Compound & Symmetry & Case & Theory & Result \\
\hline
monoclinic PtPdSe$_{2}$S$_{2}$ & No. 14 & (001)-plane biaxial strain: +1.6% & LDA & calculated energy gap 0.34 eV \\
trigonal HfCrN$_{2}$ & No. 164 & - & HSE06 & largest local spin magnetic moment μ$_{spin}$ 2.514 μB \\